Computed values

An O atom (bonded to 3 Ga; 2.99 Å from the defect) at interstitial H (charge +1; as a hydroxyl; nearest metals Ga at 2.4 Å, Ga at 2.5 Å, Ga at 2.8 Å, Ga at 3.3 Å and Ga at 3.3 Å) in amorphous Ga2O3 was studied in LAK on r2SCAN geometries (remark: such values missed their lab check; a learned potential made the glass; includes a lasting rearrangement of the glass), where its NQCC C_Q for ¹⁷O equals 5.42 MHz. the reaction NiF2* → NiF* + F* on Ni/Si-terminated NiSi(111) was studied in harmonic transition-state theory on rev-vdW-DF2 (remark: this method missed its lab check on barriers; a bond is so stretched that an adsorbate may be little more than its pieces; the saddle has no imaginary mode on a rigid slab; the surface itself rearranges; the barrier may be too low, as DFT didn't follow the whole path), where its 300 °C reverse rate constant per site at unit coverages, log10(k/s⁻¹) equals 1.1. Within optB88-vdW//rev-vdW-DF2, the reaction Ru(chd)(CO)3* → Ru(CO)3* + chd* on Ru(0001) precovered with 7.5 O per nm² (1.59 nm² cell, chd: 1,3-cyclohexadiene) (remark: the same calculation in rev-vdW-DF2 missed its lab check on clean surfaces' barriers; only an estimate, as no saddle converged) is found to have an activation barrier relative to the adsorbed reactant of 2.27 eV and a TS energy vs. gas-phase reactant of -0.16 eV. Within LAK with a full core hole on r2SCAN geometries, an O atom (of a hydroxyl; neighbours In at 2.18 Å (which has 5 O), In at 2.19 Å (5 O), In at 2.29 Å (7 O); H at 1.001 Å; 1.0 Å from the defect) at interstitial H (charge +1; as a hydroxyl; nearest metals In at 2.5 Å, In at 2.5 Å, In at 2.7 Å, In at 2.8 Å and In at 2.9 Å) in am-In2O3 (remark: such values missed their lab check; a learned potential made the glass) is found to have a defect-induced shift of the same atom's O K-edge onset of 2.30 eV and a defect-induced shift of the same atom's O K-edge absorption centroid of 1.24 eV. A surface Co atom (bonded to H and 9 Co; level with the adsorbate-free surface's top heavy atom; one of 3 alike) beside reacted EtSH (split into C2H5S (on Co) and H (on Co)) on bare Co(0001) (coverage 1.19 per nm²) was studied in r2SCAN+rVV10 (remark: other products may be lower), where its bonded Co–H distance equals 1.74 Å, its shortest Co–Co bond equals 2.40 Å and its length of the longest cobalt–cobalt bond equals 2.51 Å. Within PBEsol, P21/c ZrO2 co-doped with 6.25% Ga on the cation sublattice and 3.12% F on the anion sublattice (stress-free, one quasi-random Zr30Ga2O62F2 cell) (remark: not checked against measurements) is found to have an energy difference from the polar Pca2_1 phase, E − E(Pca2_1) of -43.0 meV per formula unit. Within ωB97M-V//ωB97X-D3(BJ), the gas-phase ion-pair formation e⁻ + Pt(CO)3 → Pt(CO)2⁻ + CO⁺ + e⁻ (remark: not checked against measurements) is found to have a minimum energy thermochemically required for the reaction at 0 K of 14.30 eV. Within a collision-limit estimate on r2SCAN-D4//PBE0-D3(BJ), the gas-phase reaction Zr(nPr)(OMe)3 → Zr(OMe)3 + nPr (remark: not checked against measurements) is found to have a log₁₀ of the upper-bound high-pressure-limit rate coefficient in s⁻¹ at 200 °C of -7.8, a log₁₀ of the upper-bound high-pressure-limit rate coefficient in s⁻¹ at 300 °C of -2.9 and a log₁₀ of the upper-bound high-pressure-limit rate coefficient in s⁻¹ at 400 °C of 0.6. Within r2SCAN+rVV10, a bilayer of α-In2Se3-type Ga2S3 (fourfold side down) in AbBcA BcCaB stacking (sites lettered from the bottom, anions in capitals) is found to have a van der Waals gap (distance between facing atomic planes) of 3.155 Å, an interlayer shear mode of rigid layers of 15.9 cm⁻¹ and an interlayer breathing mode of rigid layers of 27.6 cm⁻¹. Within HSE06, isolated Ti adatom on an unsupported 1T-ZrSe2 monolayer (remark: such sites, shapes and spins missed their lab check) is found to have a total magnetic moment (spin only) in charge state -1 of 1 μB, a d_min(Ti–Se) in charge state -1 of 2.45 Å, a vertical distance of Ti above the outermost atomic plane, charge -1 of 0.80 Å, a Bader net charge on titanium in charge state -1 of 1.17 e, a d_min(Ti–Se) in charge state -2 of 2.43 Å and a vertical distance of Ti above the outermost atomic plane, charge -2 of 0.77 Å. Within r2SCAN on HSE06 geometries, the V_Ga-Fe_Ga complex in gallium mononitride (charge -3, spin 5/2, about C1 symmetry, nucleus: Ga with 4 N at 1.93 to 1.96 Å, 3.18 Å from the atom with the most spin) (remark: the isotropic part lacks core polarization; in a test radical the isotropic part was over 25% off the all-electron value) is found to have an isotropic hyperfine parameter a(⁶⁹Ga) of 7.09 MHz and an axial hyperfine coupling constant b of ⁶⁹Ga (with A∥ = a + 2b) of 0.91 MHz. an N dangling bond (backed by two Si) near the interface of nitrided SiO2 on Si0.75Ge0.25(110) strained to Si (0.3 Å into the amorphous SiO2 from interface 2, total charge 0, reaction: N-H → bare N + H in a nearby bond) was studied in RPBE + transition-state theory with a kT/h prefactor (remark: one path at one site in one model; the bonds that change differ from those named; not checked against measurements), where its log10 of the ZPE-corrected forward rate constant in s⁻¹ at 125 °C equals -21.8, its log10 of the ZPE-corrected forward rate constant in s⁻¹ at 400 °C equals -7.4, its log10 k_r (s⁻¹, ZPE-corrected, T = 125 °C) equals -15.3 and its log10 k_r (s⁻¹, ZPE-corrected, T = 400 °C) equals -3.5.